DFT-PBEsol predicts that the (010) surface of WMo3 in Cmmm (11.1 Å film) has a work function of 4.62 eV.